Computed values

| Compound | Symmetry | Method | Nearest neighbours (Pt–Ge) [Å] | Nearest neighbours (Mn–Pt) [Å] | Nearest neighbours (Pt–Bi) [Å] |
|---|---|---|---|---|---|
| MnPt7Ge2Bi2 | I4/mmm | r2SCAN | 2.43 | 2.78 | 2.81 |